Simulation summary

Compound, Case, Functional, Remark, E_seg vs. substitutional solute in bulk Cu (E_seg < 0: segregation favored) [eV]
Pd segregated at the Σ5 (310)[001] symmetric tilt grain boundary in fcc Cu, "solute at the most compressed Cu site of the GB, 1 atom per 0.81 nm²", r2SCAN, this method missed its lab check, 0.09